DFT results

GGA-PBEsol run on IrNaS2 in #166 finished: ΔEf = -0.53 eV/atom
r²SCAN+D3(BJ) run on K5AuO2Te in P4/mmm (remark: doubtful: it includes the strain energy of another functional's geometry) finished: ΔEf = -1.25 eV/atom